Simulation summary

Compound & Symmetry & Theory & Shear modulus [GPa] & Young's modulus [GPa] \\
\hline
Co3FeO4 & Pm-3m & r2SCAN meta-GGA & 66 & 177 \\
VOF$_{3}$ & P$\bar{4}$2$_{1}$m & r2SCAN meta-GGA & 10 & 23 \\
3R β-In$_{2}$Se$_{3}$ & - & r²SCAN+rVV10 & 21 & 53 \\
V$_{3}$SiB$_{4}$ & Pmmm & DFT (PBEsol) & 133 & 343 \\
CsCaLaNi$_{6}$P$_{6}$ & P4/nmm & r2SCAN meta-GGA & 44 & 111 \\
Cs2Au5In8 & R-3m & r2SCAN meta-GGA & 13 & 34 \\
Li$_{2}$PtIn & F$\bar{4}$3m & r2SCAN meta-GGA & 24 & 66 \\
TaNb3N4 & P-6m2 & r2SCAN meta-GGA & 235 & 573 \\